{"formula": "interface between ScSi and Si(110), with Be segregated at the interface", "xc": "r2SCAN with HSE06 band edges", "remark": "this method failed its lab check", "φBn [eV]": 0.48, "φBp [eV]": 0.64}
{"formula": "Ia-3d Y3Al5O12(110) on F-43m NbFeSb(110)", "xc": "r2SCAN+rVV10 with HSE06 band edges", "valence band step from NbFeSb to Y3Al5O12 [eV]": -3.56, "conduction band step from NbFeSb to Y3Al5O12 [eV]": 1.43}
{"formula": "bilayer PtS2", "xc": "r2SCAN+rVV10", "normal stiffness per unit area [GPa/nm]": 41.6, "interlayer sliding stiffness [GPa/nm]": 39.8, "vertical gap between the layers' outermost atomic centres [Å]": 2.741}
{"formula": "Re(0001)–PtSi(111) interface", "xc": "r2SCAN+rVV10", "reversible work per unit area to separate the interface into two free surfaces [J/m2]": 3.81, "work of adhesion (capped at twice the metal surface energy) [J/m2]": 3.81, "contact angle [degrees]": 79, "interface spacing [Å]": 1.90}
{"formula": "a-Al2Zn2O5/GaN", "xc": "dielectric-dependent PBE0", "remark": "a learned potential made the glass", "calculated band-gap energy of the gate insulator [eV]": 5.299}
{"formula": "crystalline Ni electrode on a-ZrO2, with 7 O/nm² at the interface", "xc": "r2SCAN with HSE06 band edges", "remark": "a learned potential made the glass; doubtful", "φBp [eV]": 2.03}
{"formula": "Hf2Si on AlN(10-10)", "xc": "r2SCAN with HSE06 band edges", "remark": "this method failed its lab check", "φBn [eV]": 2.43, "φBp [eV]": 3.18}
{"formula": "NiAl(110)–rutile-type GeO2(100) interface", "xc": "r2SCAN+rVV10", "remark": "this method failed its lab check", "reversible work per unit area to separate the interface into two free surfaces [J/m2]": 1.59, "work of adhesion (capped at twice the metal surface energy) [J/m2]": 1.59, "contact angle [degrees]": 102}
{"formula": "In(101)–β-silicon nitride-type Si3N4(10−10) interface", "xc": "r2SCAN+rVV10", "interface spacing [Å]": 2.23}
{"formula": "phosphorus occupying the germanium site at the interface of GeO2 grown on (001)-oriented germanium", "case": "impurity sheet density 1.55×10¹⁴ cm⁻²", "xc": "hybrid DFT (HSE06)", "remark": "a nearly equal site gives another shift; energies inside the insulator are largely the cost of charging the slab; an idealized interface; this method failed its lab check", "energy difference ΔE for Ge-site substitution in bulk-like Ge, measured from the main interface site [eV]": 1.65, "E(X_Ge, interface) − E(X, main interface site) [eV]": 0.00}
{"formula": "orthorhombic V3B4(001) on a cubic ScPt(110) substrate", "xc": "r2SCAN+rVV10", "work per unit area to separate the interface into two free surfaces [J/m2]": 3.39, "shortest interatomic distance across the interface [Å]": 2.44, "work function of V3B4 minus that of ScPt [eV]": 0.35}
{"formula": "interface between HfGa2 and 3C-SiC(100)", "xc": "DFT (r2SCAN)", "energy per unit interface area [J/m2]": 2.17}